DFT results

compound	symmetry	method	calculated minimum direct band gap [eV]
Mn3OF5	P1	HSE06	1.77
potassium silver neptunium bromide (KAgNpBr6)	P-31c	HSE06	2.37